First-principles data

crystal & space group & system & theory & remark & result \\
\hline
Ca2PtAu & Amm2 & (010) surface, 7.8 Å thick & MS-PBEl & doubtful: it includes the strain energy of another functional's geometry & E_surf 0.9 J m⁻² \\
Sr2Mn2OSe2F2 & I4/mmm & S-for-Se substitution, 1 out of 8 & SOGGA & - & total spin moment ms of the cell 0.000 μB; largest single-site spin moment (m_max) 4.154 μB \\